HSE06 on r²SCAN geometries gives a Ga atom (bonded to 4 O; 3.28 Å from the defect) at interstitial H (charge -1; as H on metal; nearest metals Zn at 1.6 Å, Zn at 1.7 Å, In at 3.2 Å, In at 3.2 Å and Ga at 3.3 Å) in amorphous-phase InGaZnO4 (remark: such values missed their lab check; a learned potential made the glass; usually not the lowest form at this charge) a C_Q(⁷¹Ga) of -11.7 MHz. r2SCAN meta-GGA predicts that a Ga atom (with a share of the trapped electrons; neighbours O at 1.84, 1.94, 2.04 and 2.12 Å; nearest metal In at 2.76 Å; 1.73 Å from the defect) at an O vacancy (charge 0; the missing O was bonded to 3 In and 1 Ga; nearest metals Ga at 1.7 Å, In at 2.0 Å, In at 2.5 Å, In at 2.7 Å and In at 3.2 Å) in amorphous In-Ga oxide (In:Ga = 1:1) (remark: such values missed their lab check; a learned potential made the glass; it may ionize in a larger cell) has a C_Q(⁷¹Ga) of 12.7 MHz and an EFG tensor asymmetry of 0.30.